According to r2SCAN-D4//ωB97X-D3(BJ), the gas-phase ion-pair formation e⁻ + Mo(PhEt)(CO)3 → Mo(CO)3⁻ + PhEt⁺ + e⁻ (PhEt: ethylbenzene) (remark: not checked against measurements) has a thermochemical threshold energy at 0 K of 9.71 eV.

At the B2GP-PLYP-D3(BJ)//ωB97X-D3(BJ) level, the gas-phase dissociative ionization e⁻ + SiMe3(dmae) → SiMe3 + dmae⁺ (rearranged) + 2 e⁻ (dmae: 2-dimethylaminoethoxo) (remark: not checked against measurements) shows a thermochemical threshold energy at 0 K of 9.81 eV.

At the CCSD(T)//ωB97X-D3(BJ) level, the gas-phase dissociative ionization e⁻ + Hacnac → CH3NHC(CH2)CHC(O)CH3 + H⁺ + 2 e⁻ (parent molecule: 4-methylamino-3-penten-2-one) shows a thermochemical threshold energy at 0 K of 17.48 eV.

According to r2SCAN-D4//ωB97X-D3(BJ), the gas-phase ion-pair formation e⁻ + InH3(PMe3) → InH2(PMe3)⁺ + H⁻ + e⁻ (remark: not checked against measurements) has a thermochemical threshold energy at 0 K of 7.66 eV.

At the r2SCAN-D4//ωB97X-D3(BJ) level, OH⁻ formation from Ru(OH)3 by gas-phase DEA with loss of neutral Ru(OH)2 (remark: not checked against measurements) shows a thermochemical threshold energy at 0 K of 1.58 eV.

At the r2SCAN-D4//ωB97X-D3(BJ) level, fragmentation of a free Ga(SiH3) molecule into Ga⁺ + SiH3⁻ by inelastic electron scattering (remark: not checked against measurements) shows a thermochemical threshold energy at 0 K of 7.03 eV.

At the ωB97M-V//ωB97X-D3(BJ) level, the gas-phase dissociative ionization e⁻ + WCpH → WH⁺ + Cp + 2 e⁻ (remark: not checked against measurements) shows a thermochemical threshold energy at 0 K of 12.05 eV.

At the PBE0-D3(BJ)//ωB97X-D3(BJ) level, the gas-phase dissociative ionization e⁻ + Si(NMe2)3(OEt) → Si(NMe2)2(OEt) + NMe2⁺ + 2 e⁻ (remark: not checked against measurements; a ground state's spin is unsure; the ion is taken intact, though it has a lower isomer) shows a thermochemical threshold energy at 0 K of 12.74 eV.

According to ωB97M-V//ωB97X-D3(BJ), the gas-phase dissociative electron attachment e⁻ + Sn(OtBu) → Sn + OtBu⁻ (remark: not checked against measurements; an atom's spin-orbit lowering may be too small) has a thermochemical threshold energy at 0 K of 1.43 eV.

At the r2SCAN-D4//ωB97X-D3(BJ) level, the gas-phase dissociative ionization e⁻ + AlH(SMe) → Al(SMe) + H⁺ + 2 e⁻ (remark: not checked against measurements) shows a thermochemical threshold energy at 0 K of 15.65 eV.

According to r2SCAN-D4//ωB97X-D3(BJ), the reaction Nb(OH)(g) + e⁻ → Nb⁺(g) + OH(g) + 2e⁻ (remark: not checked against measurements; an atom's spin-orbit lowering may be too small) has a thermochemical threshold energy at 0 K of 11.72 eV.

According to PBE0-D3(BJ)//ωB97X-D3(BJ), the gas-phase dissociative ionization e⁻ + GeH2(NMe2)2 → GeH(NMe2)2 + H⁺ + 2 e⁻ (remark: not checked against measurements) has a thermochemical threshold energy at 0 K of 16.89 eV.